Al2O3 (amorphous, 7.2 surface OH per nm²), C atom (bonded to O and 2 C; one of 2 alike) of intact adsorbed acetylacetone (enol), coverage 0.90 per nm²; r2SCAN ΔSCF on r2SCAN+rVV10 geometries (remark: one small patch, and a learned potential made the glass; the surface is metastable, as it has a lower form; less sure, as electrons probably drifted into a level that the hole pulls down); BE(C 1s) relative to E_vac of the surface prior to adsorption (single-line experimental calibration): 293.09 eV
(111) surface of iridium with 25% of its fcc hollows occupied by oxygen in a 2×2 superstructure, C atom (in C5H4N; bonded to N and C, and to O of the surface) of reacted pyridine (split into C5H4N (on Ir and O) and H (on Ir)), coverage 0.98 per nm²; PBEsol ΔSCF on r2SCAN+rVV10 geometries (remark: its lab check passed, but had no case like this; other products may be lower); Fermi-referenced C 1s XPS binding energy calibrated to a single measured peak: 286.36 eV
clean W(110), C atom (bonded to H and 2 C, and to W of the surface; C-C 1.45 to 1.46 Å, C-surface W 2.19 Å; one of 2 alike) of intact adsorbed pyridine, coverage 0.88 per nm²; r2SCAN ΔSCF on r2SCAN+rVV10 geometries (remark: its lab check passed, but had no case like this); Fermi-referenced C 1s XPS binding energy calibrated to a single measured peak: 283.95 eV
SiO2 (amorphous, 4.1 surface OH per nm²), C atom (in C6H16NSi; bonded to 3 H and C; one of 2 alike) of the adsorbed product of the step O-H* + SiMe3(NEt2) → O-SiMe2(NEt2)* + CH4, coverage 0.69 per nm²; HSE06 ΔSCF on r2SCAN+rVV10 geometries (remark: its lab check passed, but had no case like this; one small patch, and a learned potential made the glass; the surface is metastable, as it has a lower form; the product may have lower forms); BE(C 1s) relative to E_vac of the surface prior to adsorption (single-line experimental calibration): 290.06 eV